{"compound": "HfZr2TiO8", "space_group": "P-4m2", "method": "PBE", "lattice parameter along the a axis [Å]": 3.564, "lattice parameter c [Å]": 10.52, "mass per unit volume [g/cm3]": 6.674, "mean nearest-neighbour (NN) spacing [Å]": 2.032}
{"compound": "PdPtCo2O4", "space_group": "C2/m, #12", "system": "ε_[001] = +2%, uniaxial", "method": "PBE", "lattice parameter along the a axis [Å]": 11.99, "lattice parameter b [Å]": 2.842, "lattice parameter c [Å]": 5.044, "mass per unit volume [g/cm3]": 9.431, "mean nearest-neighbour (NN) spacing [Å]": 1.936, "minimum first-shell distance around Pt [Å]": 2.002}
{"compound": "TaNb2N3", "space_group": "P-3m1", "method": "PBE", "lattice parameter along the a axis [Å]": 3.131, "lattice parameter c [Å]": 7.634, "mass per unit volume [g/cm3]": 10.47, "mean nearest-neighbour (NN) spacing [Å]": 2.201}
{"compound": "willemite-II silicon nitride", "system": "under biaxial strain of +0.5% in the (111) plane", "experiment": "unstrained Si3N4 (β, hexagonal, P63/m): density = 3.19 g/cm³ (theoretical density)", "method": "PBE", "lattice parameter along the a axis [Å]": 6.505, "mass per unit volume [g/cm3]": 3.385, "mean nearest-neighbour (NN) spacing [Å]": 1.759, "minimum first-shell distance around N [Å]": 1.758, "largest N–ligand distance in the first coordination shell [Å]": 1.763, "ε⊥ (normal to the (111) plane) [%]": -0.208}
{"compound": "TaCr5N6", "space_group": "P-6m2, #187", "system": "under biaxial strain of +3% in the (0001) plane", "method": "PBE", "lattice parameter along the a axis [Å]": 2.828, "lattice parameter c [Å]": 15.67, "mass per unit volume [g/cm3]": 8.031, "mean nearest-neighbour (NN) spacing [Å]": 2.080, "minimum first-shell distance around Ta [Å]": 2.192, "largest Ta–ligand distance in the first coordination shell [Å]": 2.192}
{"compound": "Co2Ir", "space_group": "I4/mmm, #139", "method": "PBEsol", "lattice parameter along the a axis [Å]": 2.603, "lattice parameter c [Å]": 10.41, "mass per unit volume [g/cm3]": 14.60, "mean nearest-neighbour (NN) spacing [Å]": 2.493, "minimum first-shell distance around Ir [Å]": 2.566, "largest Ir–ligand distance in the first coordination shell [Å]": 2.603}
{"compound": "LiGaTi2O6", "space_group": "P4/mmm, #123", "method": "PBE", "lattice parameter along the a axis [Å]": 3.862, "lattice parameter c [Å]": 7.628, "mass per unit volume [g/cm3]": 3.917, "mean nearest-neighbour (NN) spacing [Å]": 2.069}
{"compound": "Cr3CoS4Br4", "system": "freestanding sheet, -1.2% uniaxial strain along the shortest lattice vector", "method": "PBEsol", "lattice parameter along the a axis [Å]": 4.538, "lattice parameter b [Å]": 6.901, "mean nearest-neighbour (NN) spacing [Å]": 2.342, "vertical distance between the top and bottom atoms [Å]": 5.585, "minimum first-shell distance around Br [Å]": 2.410, "largest Br–ligand distance in the first coordination shell [Å]": 2.489}
{"compound": "SnGe6Si3", "space_group": "Cm", "system": "+2.4% uniaxial strain along [100]", "method": "PBEsol", "lattice parameter along the a axis [Å]": 13.63, "lattice parameter b [Å]": 4.004, "lattice parameter c [Å]": 9.879, "mass per unit volume [g/cm3]": 4.561, "mean nearest-neighbour (NN) spacing [Å]": 2.440, "minimum first-shell distance around Ge [Å]": 2.413}
{"compound": "Hf2ZrTiSe8", "space_group": "P-3m1", "system": "+2.4% biaxial strain in the (0001) plane", "method": "r2SCAN+D3(BJ)", "lattice parameter along the a axis [Å]": 3.800, "lattice parameter c [Å]": 24.27, "mass per unit volume [g/cm3]": 6.171, "mean nearest-neighbour (NN) spacing [Å]": 2.662, "minimum first-shell distance around Ti [Å]": 2.608, "largest Ti–ligand distance in the first coordination shell [Å]": 2.608}
{"compound": "BiSb3Se2Te4", "system": "freestanding sheet", "method": "PBEsol", "lattice parameter along the a axis [Å]": 4.174, "lattice parameter b [Å]": 7.242, "mean nearest-neighbour (NN) spacing [Å]": 2.963, "vertical distance between the top and bottom atoms [Å]": 7.090, "minimum first-shell distance around Se [Å]": 2.983, "largest Se–ligand distance in the first coordination shell [Å]": 3.034}
{"compound": "OsRu3B8", "space_group": "Amm2, #38", "method": "LDA", "lattice parameter along the a axis [Å]": 4.606, "lattice parameter b [Å]": 5.670, "lattice parameter c [Å]": 8.023, "mass per unit volume [g/cm3]": 9.192, "mean nearest-neighbour (NN) spacing [Å]": 1.914}
{"compound": "ordered Mg0.5Zn0.5S0.75Se0.25", "space_group": "P3m1, #156", "method": "PBEsol", "lattice parameter along the a axis [Å]": 3.939, "lattice parameter c [Å]": 12.90, "mass per unit volume [g/cm3]": 3.396, "mean nearest-neighbour (NN) spacing [Å]": 2.375}
{"compound": "FeNiB2", "space_group": "Pmn21, #31", "system": "under biaxial strain of -1.2% in the (001) plane", "method": "PBE", "lattice parameter along the a axis [Å]": 3.035, "lattice parameter b [Å]": 5.139, "lattice parameter c [Å]": 4.005, "mass per unit volume [g/cm3]": 7.238, "mean nearest-neighbour (NN) spacing [Å]": 1.961, "minimum first-shell distance around Fe [Å]": 2.039}
{"compound": "LuVS4", "space_group": "I41/amd, #141", "system": "ε_[110] = -1%, uniaxial", "method": "r²SCAN", "lattice parameter along the a axis [Å]": 8.779, "lattice parameter c [Å]": 7.195, "mass per unit volume [g/cm3]": 4.242, "mean nearest-neighbour (NN) spacing [Å]": 2.234, "minimum first-shell distance around Lu [Å]": 2.758, "largest Lu–ligand distance in the first coordination shell [Å]": 2.833}
{"compound": "Al3B5N8", "space_group": "Pmm2, #25", "system": "2 GPa", "method": "rev-vdW-DF2", "lattice parameter along the a axis [Å]": 2.700, "lattice parameter b [Å]": 6.016, "lattice parameter c [Å]": 9.693, "mass per unit volume [g/cm3]": 2.605, "mean nearest-neighbour (NN) spacing [Å]": 1.524, "minimum first-shell distance around Al [Å]": 1.693}
{"compound": "Fe7Pt8Ni", "space_group": "Cmmm, #65", "system": "under biaxial strain of -2% in the (001) plane", "method": "PBEsol", "lattice parameter along the a axis [Å]": 10.53, "lattice parameter b [Å]": 14.50, "lattice parameter c [Å]": 2.723, "mass per unit volume [g/cm3]": 16.06, "mean nearest-neighbour (NN) spacing [Å]": 2.617, "minimum first-shell distance around Pt [Å]": 2.613}
{"compound": "ordered Na0.5Li0.5MgF3", "space_group": "Amm2, #38", "system": "under biaxial strain of -2% in the (100) plane", "method": "r²SCAN", "lattice parameter along the a axis [Å]": 7.320, "lattice parameter b [Å]": 2.879, "lattice parameter c [Å]": 9.409, "mass per unit volume [g/cm3]": 3.224, "mean nearest-neighbour (NN) spacing [Å]": 1.988, "minimum first-shell distance around Li [Å]": 1.969}
{"compound": "Ni2CuSn", "space_group": "Ama2, #40", "system": "under biaxial strain of -0.5% in the (001) plane", "method": "PBEsol", "lattice parameter along the a axis [Å]": 4.215, "lattice parameter b [Å]": 9.176, "lattice parameter c [Å]": 5.280, "mass per unit volume [g/cm3]": 9.745, "mean nearest-neighbour (NN) spacing [Å]": 2.533, "minimum first-shell distance around Cu [Å]": 2.508}
{"compound": "ordered In0.5Ga0.5As0.5Sb0.5", "space_group": "Pmm2, #25", "method": "PBE", "lattice parameter along the a axis [Å]": 4.355, "lattice parameter b [Å]": 4.388, "lattice parameter c [Å]": 6.225, "mass per unit volume [g/cm3]": 5.322, "mean nearest-neighbour (NN) spacing [Å]": 2.623}
{"compound": "Ba3PBi", "space_group": "P-6m2, #187", "method": "PBE", "lattice parameter along the a axis [Å]": 5.374, "lattice parameter c [Å]": 9.957, "mass per unit volume [g/cm3]": 4.346, "mean nearest-neighbour (NN) spacing [Å]": 3.218}
{"compound": "ordered Ga0.75Al0.25N", "space_group": "Pm, #6", "system": "under biaxial strain of -1% in the (001) plane", "method": "PBEsol", "lattice parameter along the a axis [Å]": 5.090, "lattice parameter b [Å]": 3.132, "lattice parameter c [Å]": 5.512, "mass per unit volume [g/cm3]": 5.521, "mean nearest-neighbour (NN) spacing [Å]": 1.911, "minimum first-shell distance around Ga [Å]": 1.927}
{"compound": "antifluorite beryllium carbide", "experiment": "a = 4.33 Å (CaF2 type), density = 2.42 g/cm³", "method": "PBEsol", "lattice parameter along the a axis [Å]": 4.316, "mass per unit volume [g/cm3]": 2.482, "mean nearest-neighbour (NN) spacing [Å]": 1.869, "minimum first-shell distance around C [Å]": 1.869, "largest C–ligand distance in the first coordination shell [Å]": 1.869}
{"compound": "FeCoB", "space_group": "Fmmm", "method": "PBEsol", "lattice parameter along the a axis [Å]": 4.127, "lattice parameter b [Å]": 6.940, "lattice parameter c [Å]": 7.135, "mass per unit volume [g/cm3]": 8.164, "mean nearest-neighbour (NN) spacing [Å]": 2.105, "minimum first-shell distance around Fe [Å]": 2.143}
{"compound": "Li2TiWF12", "space_group": "R-3m, #166", "system": "under biaxial strain of -1.5% in the (0001) plane", "method": "PBE+D3(BJ)", "lattice parameter along the a axis [Å]": 5.646, "lattice parameter c [Å]": 27.07, "mass per unit volume [g/cm3]": 3.157, "mean nearest-neighbour (NN) spacing [Å]": 1.826, "minimum first-shell distance around F [Å]": 1.788, "largest F–ligand distance in the first coordination shell [Å]": 1.880}
{"compound": "FeCo3PtNi3", "space_group": "P4mm", "method": "PBE", "lattice parameter along the a axis [Å]": 3.609, "lattice parameter c [Å]": 7.167, "mass per unit volume [g/cm3]": 10.74, "mean nearest-neighbour (NN) spacing [Å]": 2.513, "minimum first-shell distance around Ni [Å]": 2.497, "largest Ni–ligand distance in the first coordination shell [Å]": 2.610}
{"compound": "Ga4P2AsSb", "space_group": "I-4", "system": "-0.8% biaxial strain in the (110) plane", "method": "PBEsol", "lattice parameter along the a axis [Å]": 5.654, "lattice parameter c [Å]": 11.18, "mass per unit volume [g/cm3]": 4.995, "mean nearest-neighbour (NN) spacing [Å]": 2.394, "minimum first-shell distance around As [Å]": 2.457, "largest As–ligand distance in the first coordination shell [Å]": 2.468}
{"compound": "Co2HfGa2", "space_group": "I4/mmm", "method": "PBEsol", "lattice parameter along the a axis [Å]": 3.832, "lattice parameter c [Å]": 9.639, "mass per unit volume [g/cm3]": 10.22, "mean nearest-neighbour (NN) spacing [Å]": 2.413, "minimum first-shell distance around Hf [Å]": 2.955, "largest Hf–ligand distance in the first coordination shell [Å]": 3.079}
{"compound": "Hf3Nb4", "space_group": "Fmm2, #42", "system": "ε_[010] = -1.5%, uniaxial", "method": "PBE", "lattice parameter along the a axis [Å]": 3.391, "lattice parameter b [Å]": 4.887, "lattice parameter c [Å]": 33.27, "mass per unit volume [g/cm3]": 10.93, "mean nearest-neighbour (NN) spacing [Å]": 2.849, "minimum first-shell distance around Nb [Å]": 2.761}
{"compound": "Ba2TiPbO6", "space_group": "Amm2, #38", "method": "PBEsol", "lattice parameter along the a axis [Å]": 8.127, "lattice parameter b [Å]": 5.920, "lattice parameter c [Å]": 5.985, "mass per unit volume [g/cm3]": 7.217, "mean nearest-neighbour (NN) spacing [Å]": 2.121, "minimum first-shell distance around Ti [Å]": 1.836}
{"compound": "FeNiHf2O6", "space_group": "R3, #146", "system": "under biaxial strain of +1.5% in the (0001) plane", "method": "PBEsol", "lattice parameter along the a axis [Å]": 5.385, "lattice parameter c [Å]": 13.61, "mass per unit volume [g/cm3]": 8.274, "mean nearest-neighbour (NN) spacing [Å]": 2.049, "minimum first-shell distance around Ni [Å]": 2.128, "largest Ni–ligand distance in the first coordination shell [Å]": 2.140}
{"compound": "cubic zinc sulfide", "experiment": "a = 5.41 Å (cubic, 300 K), density = 4.088 g/cm³ (cubic, single crystal, 298 K)", "method": "PBE", "lattice parameter along the a axis [Å]": 5.443, "mass per unit volume [g/cm3]": 4.014, "mean nearest-neighbour (NN) spacing [Å]": 2.357}